DFT results

* NH$_3$ adsorbed on the clean Cu(111) surface, molecular adsorption, coverage 1.14 nm⁻²: r2SCAN+rVV10 shortest bond from adsorbate N to surface Cu 2.08 Å, largest change in N-H bond length on adsorption 0.002 Å
* gallium(III) nitride, Si$_{Ga}$-V$_{N}$ pair, spin magnetic moments of 0 and 1 μB in charge states +2 and +1, respectively: HISS (remark: the pair isn't bound at some charges; such values missed their lab check) emission width at 0 K (electron capture at charge +2) 0.39 eV, emission width at 0 K (hole capture at charge +1) 0.40 eV
* InGaZnO$_4$ (amorphous, quench rate = 3 K/ps), In atom (neighbours O at 2.14, 2.14, 2.17, 2.20 and 2.23 Å; nearest metal Zn at 3.13 Å; 2.63 Å from the defect) at interstitial H (charge +1; as a hydroxyl; nearest metals Ga at 2.3 Å, Ga at 2.4 Å, In at 2.6 Å, Ga at 3.0 Å and Ga at 3.0 Å): r2SCAN ΔSCF (remark: not checked against measurements; a learned potential made the glass; without the cell's charged background, about 0.2 eV higher per unit of positive charge) core-level In 3d binding-energy shift (relative to its element's mean in the defect-free film) 0.58 eV
* Si–N bond-breaking reaction between H$_3$PO$_4$ and Si(NH$_2$)$_3$-N(SiH$_3$)$_2$ (silicon nitride in the cluster approximation) under aqueous conditions, explicit solvation by 3 further H2O, 1 mol dm⁻³ etchant, by an associative mechanism: ωB97M-V/SMD//B3LYP-D4 (remark: this method missed its lab check) electronic energy of the product complex relative to the separated reactants -183.0 kJ/mol
* amorphous multicomponent oxide with In, Ga and Zn cations in a mole ratio of 3:1:1, O atom (bonded to 1 In, 1 Ga and 2 Zn; 3.44 Å from the defect) at an O vacancy (charge 0; the missing O was bonded to 2 In and 1 Zn; nearest metals In at 1.3 Å, In at 2.2 Å, Zn at 2.8 Å, Ga at 3.2 Å and In at 3.5 Å): LAK on r2SCAN geometries (remark: such values missed their lab check; a learned potential made the glass; includes a lasting rearrangement of the glass; the sign means little, as η is near 1) quadrupole coupling C_Q of ¹⁷O 2.03 MHz
* aqueous cleavage of the Si-O bond of Si(CH3)-O at a corner of the cage Si4O6, whose other corners bear H (a cluster model of a low-k organosilicate) by acid hydrolysis with H3O⁺, 1 M etchant, +3 explicit H2O, direct reaction, no adduct formed: LC-ωPBE-D3(BJ)/SMD//B3LYP-D4 (remark: this method missed its lab check; probably too high, as the hydronium must stay beside the bond) Gibbs energy of the reactant complex relative to the separated reactants (25 °C) 34.3 kJ/mol, Gibbs energy of the transition state relative to the separated reactants (Si-O forms, Si-O breaks and 2 H transfers, 25 °C) 76.6 kJ/mol, Gibbs energy of the product complex relative to the separated reactants (25 °C) -15.8 kJ/mol
* *CH$_3$C → *CH$_2$C + *H over Mo(321): rev-vdW-DF2 C-H distance in the transition state (breaking bond) 1.55 Å, magnitude of the transition state's imaginary frequency (rigid slab) 916 cm-1, net Bader charge on the adsorbate in the transition state -1.16 e, zero-point correction to the forward barrier -0.12 eV
* Si(100)-(2×1) slab with one H per dimer atom, after 1.7 HF molecules per nm² are adsorbed, 1.18 nm^2 surface supercell: r2SCAN+rVV10 (remark: a rebuilt layer, which a real surface needn't reach) mean Bader charge (added H bonded to 1 Si) -0.67 e, mean H-Si bond length (added H bonded to 1 Si) 1.493 Å
* single Cu adatom on a monolayer of Cu adopting the in-plane lattice of Ru(0001): transition-state theory on RPBE with r2SCAN+rVV10's prefactor (remark: not checked against measurements; the added element's arrangement is assumed) rate per path of hopping in the easiest direction (25 °C) 9.9e+10 s⁻¹
* bare C54 TiSi$_2$(001) surface, reaction HfCl4 → HfCl3* + Cl* at a full inhibitor layer of acetic acid (bound by AcOH → C2H3O2* + H*; 3.2 per nm²), simulation cell cross-section 1.57 nm²: rev-vdW-DF2//r2SCAN+rVV10 (remark: not checked against measurements; the slab has a lower form) reaction energy (from the separated reactants to the adsorbed products) -1.26 eV
* reactant complex of the gas-phase ligand exchange CoCp2 + AlH3 → CoHCp + AlH2Cp, S = 1/2: PBE0-D3(BJ)//ωB97X-D3(BJ) (remark: not checked against measurements) enthalpy at 298 K relative to the separated reactants -23.3 kJ/mol
* Ru-doped Pd(100) (one substitutional Ru in the topmost layer): rev-vdW-DF2 (remark: this method missed its lab check on pure metals; magnetic, but relaxed without spin) substitution energy (Ru taken from solid Ru, Pd returned to solid Pd) 1.05 eV, segregation energy (from the like site 3.9 Å deep, negative if this site is favored) 0.62 eV